Calculated properties

| crystal | case | functional | remark | oxygen-17 quadrupolar coupling C_Q [MHz] | η_Q |
|---|---|---|---|---|---|
| low-density non-crystalline InGaZnO4 (mass density 5.24 g/cm³) | O atom (bonded to 1 In, 1 Ga and 1 Zn; 3.47 Å from the defect) at interstitial H (charge +1; as a hydroxyl; nearest metals In at 2.6 Å, Zn at 2.7 Å, Zn at 2.7 Å, Zn at 2.7 Å and Ga at 3.3 Å) | r2SCAN | such values missed their lab check; a learned potential made the glass | 4.27 | 0.24 |
| amorphous 2:1:1 indium-gallium-zinc oxide | O atom (of a hydroxyl; neighbours In at 2.13 Å (which has 4 O), In at 2.39 Å (6 O), In at 2.57 Å (6 O); H at 0.968 Å; 0.97 Å from the defect) at interstitial H (charge +1; as a hydroxyl; nearest metals In at 2.6 Å, In at 2.8 Å, In at 2.8 Å, In at 3.0 Å and Ga at 3.1 Å) | HSE06 on r2SCAN geometries | such values missed their lab check; a learned potential made the glass | -6.53 | 0.84 |